First-principles data

When MgMoO$_{4}$ (magnesium molybdate) [P2$_{1}$/m, #11] (temperature: 300) is calculated with Boltzmann equation in r²SCAN+U, the κ$_{l}$,avg (300 K, phonon BTE, r2SCAN+U) is 2.26 W m-1 K-1, the lowest directional κ$_{L}$ at 300 K (r2SCAN+U, phonon BTE) is 1.86 W m-1 K-1, the κ$_{lat}$ anisotropy ratio (max/min) at 300 K from BTE calculations using r2SCAN with a Hubbard U correction is 1.53, the r2SCAN+U average phonon linewidth-to-frequency ratio at 300 K is 2.5 % and the off-diagonal share of the phonon thermal conductivity at 300 K (Hubbard-corrected r2SCAN) is 26 %.

We ran Boltzmann equation in r²SCAN+U on FeSc(BO3)2 [R-3] (temperature: 300, grain: 20) (remark: without scattering by spins) and found that its κ$_{l}$,avg (300 K, phonon BTE, r2SCAN+U) is 15.53 W m-1 K-1, its lowest directional κ$_{L}$ at 300 K (r2SCAN+U, phonon BTE) is 13.85 W m-1 K-1, its κ$_{lat}$ anisotropy ratio (max/min) at 300 K from BTE calculations using r2SCAN with a Hubbard U correction is 1.18 and its average lattice thermal conductivity at 300 K for a grain size of 20 nm (r2SCAN+U) is 6.4 W m-1 K-1.

When KNiO$_{2}$ [C2/m, #12] (temperature: 300) is calculated with Boltzmann equation in r²SCAN+U (remark: without scattering by spins), the κ$_{l}$,avg (300 K, phonon BTE, r2SCAN+U) is 5.74 W m-1 K-1, the r2SCAN+U phonon thermal conductivity at 300 K in the direction of poorest heat conduction is 1.59 W m-1 K-1 and the κ$_{L}$,max/κ$_{L}$,min (r2SCAN+U, 300 K) is 7.8.

We ran Boltzmann equation in r²SCAN+U on PtTiO$_{4}$ [I4$_{1}$md, #109] (temperature: 300) and found that its κ$_{l}$,avg (300 K, phonon BTE, r2SCAN+U) is 18.23 W m-1 K-1, its lowest directional κ$_{L}$ at 300 K (r2SCAN+U, phonon BTE) is 16.76 W m-1 K-1, its κ$_{lat}$ anisotropy ratio (max/min) at 300 K from BTE calculations using r2SCAN with a Hubbard U correction is 1.26, its mean relative phonon linewidth at 300 K (BTE, r2SCAN+U) is 1.27 % and its wave-like tunneling fraction of the lattice thermal conductivity at 300 K from the Boltzmann transport equation with r2SCAN+U is 2.60 %.

When scheelite-type barium tungstate [I4$_{1}$/a, #88] (temperature: 300) is calculated with Boltzmann equation in r²SCAN+U, the κ$_{l}$,avg (300 K, phonon BTE, r2SCAN+U) is 2.56 W m-1 K-1, the lowest directional κ$_{L}$ at 300 K (r2SCAN+U, phonon BTE) is 2.33 W m-1 K-1, the κ$_{lat}$ anisotropy ratio (max/min) at 300 K from BTE calculations using r2SCAN with a Hubbard U correction is 1.15, the r2SCAN+U average phonon linewidth-to-frequency ratio at 300 K is 2.4 % and the off-diagonal share of the phonon thermal conductivity at 300 K (Hubbard-corrected r2SCAN) is 8 %. In experiments on BaWO4 (I41/a), the thermal conductivity is 3 W/(m K) (tetragonal).

We ran Boltzmann equation in r²SCAN+U+rVV10 on AlTiCl6 [P-31m] (temperature: 300, grain: 20) (remark: without scattering by spins) and found that its κ$_{l}$,avg (300 K, phonon BTE, r2SCAN+U) is 5.51 W m-1 K-1, its lowest directional κ$_{L}$ at 300 K (r2SCAN+U, phonon BTE) is 0.79 W m-1 K-1, its κ$_{lat}$ anisotropy ratio (max/min) at 300 K from BTE calculations using r2SCAN with a Hubbard U correction is 18.89 and its orientationally averaged lattice contribution to the thermal conductivity for a crystallite size of 20 nm at 300 K (vdW-corrected r2SCAN+U) is 2.8 W m-1 K-1.

When Cu2MgTiO4 [P2/m] (temperature: 300) is calculated with Boltzmann equation in r²SCAN+U, the κ$_{l}$,avg (300 K, phonon BTE, r2SCAN+U) is 9.05 W m-1 K-1, the lowest directional κ$_{L}$ at 300 K (r2SCAN+U, phonon BTE) is 5.69 W m-1 K-1, the κ$_{lat}$ anisotropy ratio (max/min) at 300 K from BTE calculations using r2SCAN with a Hubbard U correction is 2.34, the mean relative phonon linewidth at 300 K (BTE, r2SCAN+U) is 4.13 % and the wave-like tunneling fraction of the lattice thermal conductivity at 300 K from the Boltzmann transport equation with r2SCAN+U is 5.32 %.

When Ni2Ga2Ge2O9 [P-3c1] (temperature: 300) is calculated with Boltzmann equation in r²SCAN+U (remark: without scattering by spins), the κ$_{l}$,avg (300 K, phonon BTE, r2SCAN+U) is 12.44 W m-1 K-1, the r2SCAN+U phonon thermal conductivity at 300 K in the direction of poorest heat conduction is 10.9 W m-1 K-1 and the κ$_{lat}$ anisotropy ratio (max/min) at 300 K from BTE calculations using r2SCAN with a Hubbard U correction is 1.41.

We ran Boltzmann equation in r²SCAN+U on Cu4WO5 [I-4] (temperature: 300) and found that its κ$_{l}$,avg (300 K, phonon BTE, r2SCAN+U) is 1.32 W m-1 K-1, its lowest directional κ$_{L}$ at 300 K (r2SCAN+U, phonon BTE) is 1.09 W m-1 K-1, its κ$_{lat}$ anisotropy ratio (max/min) at 300 K from BTE calculations using r2SCAN with a Hubbard U correction is 1.64, its mean relative phonon linewidth at 300 K (BTE, r2SCAN+U) is 4.87 % and its wave-like tunneling fraction of the lattice thermal conductivity at 300 K from the Boltzmann transport equation with r2SCAN+U is 23.29 %.

When Fe3OF5 [Cmmm] (temperature: 300, grain: 50) is calculated with Boltzmann equation in r²SCAN+U (remark: without scattering by spins), the κ$_{l}$,avg (300 K, phonon BTE, r2SCAN+U) is 6.30 W m-1 K-1, the lowest directional κ$_{L}$ at 300 K (r2SCAN+U, phonon BTE) is 5.79 W m-1 K-1, the κ$_{lat}$ anisotropy ratio (max/min) at 300 K from BTE calculations using r2SCAN with a Hubbard U correction is 1.15 and the average lattice thermal conductivity at 300 K for a grain size of 50 nm (r2SCAN+U) is 4.5 W m-1 K-1.

When MgFeF$_{4}$ [Cmmm, #65] (temperature: 300) is calculated with Boltzmann equation in r²SCAN+U (remark: without scattering by spins), the κ$_{l}$,avg (300 K, phonon BTE, r2SCAN+U) is 9.73 W m-1 K-1, the r2SCAN+U phonon thermal conductivity at 300 K in the direction of poorest heat conduction is 8.18 W m-1 K-1 and the κ$_{L}$,max/κ$_{L}$,min (r2SCAN+U, 300 K) is 1.5.

When Cd$_{2}$NiO$_{4}$ [P4$_{1}$22, #91] (temperature: 300, grain: 20) is calculated with Boltzmann equation in r²SCAN+U, the κ$_{l}$,avg (300 K, phonon BTE, r2SCAN+U) is 4.05 W m-1 K-1, the lowest directional κ$_{L}$ at 300 K (r2SCAN+U, phonon BTE) is 3.97 W m-1 K-1, the κ$_{lat}$ anisotropy ratio (max/min) at 300 K from BTE calculations using r2SCAN with a Hubbard U correction is 1.06, the mean relative phonon linewidth at 300 K (BTE, r2SCAN+U) is 2.05 %, the wave-like tunneling fraction of the lattice thermal conductivity at 300 K from the Boltzmann transport equation with r2SCAN+U is 8.15 % and the mean LTC in 20 nm grains at 300 K from Boltzmann transport calculations using r2SCAN with a Hubbard U correction is 1.52 W m-1 K-1.